formula	symmetry	system	functional	remark	result
Cd3HgSTe3	Imm2, orthorhombic	-	PBEsol	doubtful: it includes the strain energy of another functional's geometry	energy relative to the R3m ordering -0.005 meV per atom
GeSi7	C2/m, monoclinic	(010) biaxial strain, ε = -0.75%	PBEsol	-	volume per atom 20 Å³/atom
Ba3B2As4	P212121	-	PBEsol	-	formation energy -0.6 eV atom⁻¹
SnGeC6	P-42m	-	GFN1-xTB (tight binding)	-	C33 529.8 GPa; C44 188.5 GPa; Voigt-Reuss-Hill Poisson ratio ν_VRH 0.256; theoretical Vickers hardness (Hv, empirical model) 24.60 GPa; vL (polycrystal) 8.996 km s⁻¹; polycrystalline shear wave velocity 5.153 km s⁻¹
BaCaTi2O6	P4/mmm, tetragonal	uniaxially strained by -1.6% along [110]	rigid-ion Morse (force field)	-	strain energy per atom 2.578 meV per atom; uniaxial stress (tension positive) -4.311 GPa
SiGe	P63/mmc, hexagonal	-	PBE	-	N(E) within ~0.2 eV of EF 0.368 states/eV per atom; mean carrier speed at the Fermi energy 11.31 10⁵ m/s; G_Hill 25.38 GPa; polycrystalline Young's modulus (Hill) 68.03 GPa; total energy with respect to the R-3m structure 326.7 meV per atom
Bi3N4	-	sheet	LDA	-	average distance from each atom to its closest neighbor 2.292 angstrom; thickness between the outermost atoms 7.952 angstrom; unit-cell parameter a 3.485 angstrom; average first-shell bond length around the N site 2.426 angstrom
Pb3SeO6	Cmcm	-	PBE0@PBE	-	calculated band gap Eg 3.7 eV